the RPA on the volume (on PBEsol's orbitals) gives Na4AgCl5 (Immm, orthorhombic) a volume in the random-phase approximation of 21.81 A^3/atom. DFT (r2SCAN) gives MgHgSi2P4 (I-4, tetragonal) a volume per atom of 21.0 A^3/atom. hybrid DFT (HSE06) gives CaLa2H8 (Immm, orthorhombic) a computed smallest direct band-gap energy Eg,dir of 2.84 eV. DFT (PBEsol) predicts that the (110) surface of CaNbO3 (Pnma) has a surface energy of 1.39 J/m². DFT (r2SCAN) gives B3 MgSe an e33,max of 0.25 C/m², a piezoelectric charge coefficient d33 along the direction of its maximum of 4.8 pC/N, a largest g33 over all crystal orientations of 79.4 mV m/N, a maximum shear-mode piezoelectric charge coefficient of 8.4 pC/N, a dh of 0.0 pC/N and a highest piezoelectric coupling k² for thickness-longitudinal vibration of 1.3 %. DFT (r2SCAN) gives the ScIrO4(101) surface (P2/c, monoclinic) a surface energy of 1.32 J/m². hybrid DFT (HSE06) gives LiGa2V3O8 (R-3m, rhombohedral) a highest magnetic moment on any atom of 1.51 μ_B, a net magnetization of 0.00 T and an energy of the lowest non-ferromagnetic order relative to the ferromagnetic state of -74 meV per magnetic atom. r2SCAN+rVV10 gives PtS-type PtO a ΔEf of -0.42 eV atom⁻¹. Measurements on it find a formation enthalpy of -71.2 kJ/mol (298 K). DFT (r2SCAN) gives Ru7IrO16 (Immm, orthorhombic) a ΔEf of -1.17 eV atom⁻¹. hybrid DFT (HSE06) predicts that ordered In0.5Al0.5Sb (P-4m2, tetragonal) has a magnetic moment per atom of 0.00 Bohr magnetons per atom. the RPA on formation and cohesion (on r2SCAN's orbitals) gives ZrTi2N (Cmmm, orthorhombic) a cohesive energy E_coh from ACFDT-RPA of 5.99 eV atom⁻¹. DFT (r2SCAN) gives Hf2TiN3 (P63/mmc, hexagonal) a density of 11.24 g/cc, an energy relative to competing phases of 86 meV atom⁻¹, an atomisation energy per atom of 7.14 eV atom⁻¹ and a density of states at the Fermi level of 0.40 per eV per atom. PBEsol+DMFT at 600 K gives HfVI6 (P-31m, trigonal) a magnetic-ion share of the DOS at whichever edge of that gap has the smaller share of 54 %. r2SCAN+rVV10 gives the (011) surface of γ-Ca2SiO4 (Pnma) a surface energy of 1.36 J/m². r2SCAN+rVV10 predicts that LiAl2Te3I (Pma2) has a density of 4.27 g/cc, an energy relative to competing phases of 24 meV atom⁻¹ and an atomisation energy per atom of 3.32 eV atom⁻¹. r2SCANh predicts that ScInTe3 (Cmc21, orthorhombic) has a magnetic moment per atom of 0.00 Bohr magnetons per atom.